Calculated properties

rev-vdW-DF2 gives the neutral hydrogen interstitial in rhombohedral GeSb₂S₄ in R3m (supercell of 28 atoms) a largest shift of a host atom of 0.304 Å. GGA-PBEsol gives the hexagonal Al₂AuAgO₄ (112̄0) surface in P6̄m2 (5.8 Å thick film) a surface energy of 1.3 J/m². GGA-PBEsol predicts that hexagonal AuCuO₂ in P6₃/mmc has a density of states within about 0.2 eV of the Fermi level of 0.812 states/eV per atom, a spin polarisation near the Fermi level of 5.78 % and a largest spin moment on one atom of 0.457 μB. DD-RSH-CAM gives trigonal ordered Mg₀.₂₅Zn₀.₇₅Se₀.₅Te₀.₅ in P3m1 a calculated widest gap near the Fermi level of 2.148 eV and a calculated gap between filled and empty levels of 2.148 eV. HSE predicts that a substitutional aluminum impurity at the tin site in tetragonal ordered Sn₀.₁₂₅Ge₀.₆₂₅Si₀.₂₅ in I4̄ (1-in-5 replacement) (remark: doubtful: it includes the strain energy of another functional's geometry) has a substitution energy of 0.3 eV. r²SCAN predicts that tetragonal Co₂YB₂C in I4/mmm has a calculated band gap of 0.0 eV. GGA-PBEsol gives Li substituting for Pd (site 2 of 3) in Zr3Pd4 in R-3 (1 in 16) a density of states within about 0.4 eV of the Fermi level of 0.783 states/eV per atom. r²SCAN gives the tetragonal SnPd₈ (110) surface in I4/mmm (17.6 Å thick film) a work function of 4.9 eV. PET-MAD-S 1.6 (machine-learned potential) gives BC2V6 in R-3 a transverse speed of sound in a polycrystal of 4.246 km/s and an elastic Debye temperature of 634.1 K. optB88-vdW gives neutral scandium on the yttrium site in trigonal Al₃Sc₂YN₆ in P3̄m1 (supercell of 48 atoms) a calculated gap between filled and empty levels of 0.132 eV. r²SCAN predicts that monoclinic Pd₇SeTe₈ in Cm (dopants far apart) (remark: doubtful: the cell, or its vacuum, may be too small for this result) has an interaction energy of the pair (negative for attraction) of 0.044 eV. GGA-PBEsol gives orthorhombic ordered AlP₀.₅Sb₀.₅ in Pmn2₁ a formation energy of -0.3 eV per atom. rVV10 predicts that an ultrathin sheet of monoclinic Ga₂InTe₃ in Cm (1-layer) has a cleavage energy of 0.3 J/m². HSE gives a neutral zinc vacancy in cubic zinc polonide in F4̄3m (supercell of 32 atoms) a calculated widest gap near the Fermi level of 0.665 eV and a calculated gap between filled and empty levels of 0.000 eV. HSE predicts that a (001)-cut slab of RuLa₅Te₄ (~10 Å thick, indexed on the ordered crystal's axes, outermost Ru replaced by Ir) has a calculated band gap of 0.0 eV. r2SCAN+rVV10 gives the tetragonal Pt₂Co (001) surface in I4₁/amd (22.9 Å thick film) a work function of 5.2 eV. r²SCAN predicts that the (110) surface of K3BAs2 in C2/c (6.3 Å film) has a surface energy of 0.3 J/m². HSE predicts that tetragonal Au₃BaGe in P4/nmm has a formation energy of -0.5 eV per atom. r²SCAN gives a substitutional aluminum impurity at the silicon site (site 5 of 5) in monoclinic W₃Si₅C₈ in Cm (1-in-10 replacement) a density of states within about 0.4 eV of the Fermi level of 0.178 states/eV per atom. DFT-LDA gives the hexagonal BiSnSc₄N₂ (112̄0) surface in P6̄m2 (5.0 Å thick film) a calculated band gap of 0.0 eV. r²SCAN predicts that the orthorhombic PdZrSb (001) surface in Pnma (11.9 Å thick film) has a work function of 3.8 eV. HSE gives the monoclinic Sn₂CaK₂S₄ (010) surface in C2/m (8.1 Å thick film) an electron affinity of 2.9 eV. GGA-PBEsol gives hexagonal InCuGd in P6̄2m (remark: without LO-TO splitting) a highest zone-center phonon of 183 cm⁻¹. GAM predicts that a neutral palladium vacancy (next to 4 Al and 8 Pd) in tetragonal AlAu₂Pd₅ in I4/mmm (supercell of 32 atoms) has a density of states within about 0.4 eV of the Fermi level of 0.671 states/eV per atom.